DFT results

NbS2 (R-3m) by r²SCAN+rVV10 => mean Bader charge on niobium atoms 1.83 e, mean Bader charge on sulfur atoms -0.92 e
Zr6GeTe2 (P-62m) by r²SCAN => mean Bader charge on zirconium atoms 0.91 e, mean Bader charge on germanium atoms -1.99 e, mean Bader charge on tellurium atoms -1.74 e
Na2SrHgSb2 (Pmc21) by r²SCAN+rVV10 => mean Bader charge on sodium atoms 0.81 e, mean Bader charge on strontium atoms 1.40 e, mean Bader charge on mercury atoms -0.39 e, mean Bader charge on antimony atoms -1.31 e
C11H12Cl2 (P-1) by r²SCAN+rVV10 => mean Bader charge on carbon atoms 0.00 e, mean Bader charge on hydrogen atoms 0.04 e, mean Bader charge on chlorine atoms -0.23 e